Calculated properties

With hybrid DFT (HSE06), we obtain for near-interface Al_Zn in an a-Al2O3/a-InGaZn4O7 stack (1.5 Å into the amorphous InGaZn4O7 from interface 2, at a site bonded to 4 O) (remark: one site in one model; shallow levels aren't counted) a charge state stable throughout the band gap of amorphous InGaZn4O7 of 1 e.